First-principles data

With HSE06 hybrid DFT, we obtain for a sulfur dopant on a phosphorus site in Pd4Sr2PSb3 (#115) (1 of 4 replaced) a substitution energy of -0.3 eV.

Calculations on Au14MnMg (#123) with r2SCAN-L yield a density of states within about 0.4 eV of the Fermi energy of 0.329 states/eV per atom, a spin polarization P close to the Fermi level of -12.29 % and a largest local spin magnetic moment μ_spin of 4.222 Bohr magnetons.

With HSE06 hybrid DFT, we obtain for Al4Ir5Mo (#123) a calculated electronic band gap of 0.0 eV.

Calculations on a neutral H interstitial in Fr2ZnTe2 (C2/c) (30-atom cell) with PBEsol+SOC (remark: doubtful: differences from other cells or methods may come from unequal k-meshes, smearings or other settings) yield a largest local spin magnetic moment μ_spin of 0.233 Bohr magnetons.

With SG4, we obtain for a silver dopant on a palladium site (13-fold site) in BiPd2 (#189) (1 of 18 replaced) a density of states within about 0.4 eV of the Fermi energy of 0.501 states/eV per atom.

Calculations on S substituting for N in Hf3Zn3N (Fd-3m) (1 in 4) with r2SCAN+SOC (remark: doubtful: it includes the strain energy of another functional's geometry) yield a substitution energy of 1.5 eV.

With HISS, we obtain for the Ti2Te3(100) surface (#12) (18.0 Å thick film) (remark: doubtful) an E_vac − E_CBM of 4.3 eV.

Calculations on InK4Br4Cl (#87) with r2SCAN+D3(BJ) (remark: doubtful: it includes the strain energy of another functional's geometry) yield an E_form of -1.9 eV/atom.

With BEEF-vdW, we obtain for a sodium dopant on a titanium site in AgTi2 (#139) (1 of 18 replaced) (remark: doubtful: it includes the strain energy of another functional's geometry) a substitution energy of 2.0 eV.

With r2SCAN meta-GGA, we obtain for the neutral carbon interstitial in PdTi10Sb5 (#5) (32-site supercell) a maximum host-atom displacement of 0.459 Å.

Calculations on an isolated sheet of Mo2Sn2S5Se3 (#8) (1-layer slab) with HISS yield a calculated electronic band gap of 1.1 eV.

Calculations on Ba3NiO4 (R-3c) with HSE06 hybrid DFT yield a calculated largest Eg near the Fermi energy of 3.528 eV, a calculated energy of the lowest unoccupied state relative to the highest occupied state of 3.528 eV and a largest local spin magnetic moment μ_spin of 1.516 Bohr magnetons.